Computed values

LaB2C2 (space group I4/mcm) was studied in HSE06 hybrid DFT, where its density of states within about 0.2 eV of the Fermi level equals 0.130 states/eV per atom.